When the (111) facet of Fe2Ni5Ga (Fmmm) is calculated with r²SCAN, the surface energy is 2.30 J/m².